At the PBE+D3(BJ) level, a freestanding sheet of InGa5Te6 (#8) (2 layers) shows a theoretical smallest direct gap of 1.145 eV. At the PBE level, Cr substituting for Ni in MnNiTi2O6 (R3) (1 in 4) shows a net spin moment of the cell of 12 μB and a largest spin moment on one atom of 4.273 μB.